Calculated properties

According to PBEsol on r2SCAN+rVV10 geometries, a free-standing (001) slab of tetragonal (P42/nmc) Hf0.5Zr0.5O2 with 6 cation layers (2 NH3 adsorbed on each side of the slab per 26 Å² cell, Hf and Zr on alternating planes, indexed to a 3.6 × 3.6 × 5.2 Å bulk cell) (remark: not checked against measurements; it may have no barrier to the lower form; only metastable) has a surface energy per unit area (mean of both faces, relative to the crystal and free NH3 at 0 K) of 0.43 J/m^2, an excess energy over the bulk monoclinic (P21/c) polymorph and free NH3 molecules at 0 K of 222.1 meV per cation and an adsorption energy per NH3 relative to the bare film (negative if favorable) of -0.769 eV.
At the r2SCAN on r2SCAN+rVV10 geometries level, a vacuum-separated HfO2 (-111) slab containing 5 cation layers and constructed from the monoclinic structure (space group P21/c) (HF uptake: 4 per 44 Å² per face) (remark: not checked against measurements) shows a surface energy per unit area (mean of both faces, relative to the crystal and free HF at 0 K) of -1.12 J/m^2, an excess energy over the bulk monoclinic (P21/c) polymorph and free HF molecules at 0 K of -304.2 meV per cation and an adsorption energy per HF relative to the bare film (negative if favorable) of -1.619 eV.